First-principles data

formula; system; method; remark; stable charge with the Fermi level at the VBM of 4H-SiC [e]; stable charge with the Fermi level at the CBM of 4H-SiC [e]
an O vacancy with added F near the interface of SiO2 on the polar faces of 4H-SiC; 2.6 Å into the amorphous SiO2 from interface 1, the Si face, (0001), of 4H-SiC against SiO2; TASK; "one site in one model; shallow levels aren't counted; the passivant doesn't stay bonded at the defect; a nearby site is lower; a lower state of another sort isn't counted"; 1; -1